DFT results

When Rh4GaGe3 in R3, no. 146 is calculated with r²SCAN, the Ge quadrupolar coupling magnitude is 42.1 MHz and the highest nuclear quadrupole resonance frequency of germanium is 7.00 MHz.